According to rev-vdW-DF2, CaPbSn2F4I4 [P4mm] (1 + 1 superlattice) has a hole mass (harmonic mean over directions) of 2.035 m_e.